Calculated properties

Q: What does HSE06 give for an interstitial rhenium atom ($\mathrm{Re_{i}}$) in diamond cubic Si (charge -1, spin 1, about Td symmetry, nucleus: Si with 4 Si at 2.36 Å, 6.08 Å from the atom with the most spin, mean of 24 alike) (remark: sensitive to the k-mesh; the isotropic part lacks core polarization)?
A: The weakest principal silicon-29 hyperfine coupling is -3.95 MHz, the ²⁹Si principal hyperfine coupling constant (intermediate in magnitude) is -4.00 MHz and the largest-magnitude principal component of A(²⁹Si) is -4.82 MHz.